formula; symmetry; system; theory; ionization potential (IP) [eV]
LuGaO3; R3c; (11-20) surface, 10.8 Å film; r2SCAN; 6.86